compound & system & functional & remark & result \\
\hline
vacancy on the Ga site near the interface of HfO$_2$ and GaAs (110) & 7.1 Å deep in GaAs at the lower interface 2, GaAs(110)/HfO$_2$, 4 As neighbours & TASK & one site in one model; the same calculation in HSE06 missed its lab check & -2/-3 CTL relative to the GaAs VBM 0.64 eV \\
near-interfacial O vacancy in the Al$_2$O$_3$/GaAs(001) heterostructure (Ga-terminated substrate) & 4.7 Å into the amorphous Al2O3 from interface 2, the lower cation-terminated (001) face of GaAs against Al2O3, at a site bonded to 4 Al & TASK & one site in one model; includes a wider rearrangement of the stack; not converged with the cell's size; a lower structure may be missing; the same calculation in HSE06 missed its lab check & +2/0 CTL relative to the GaAs VBM 1.16 eV \\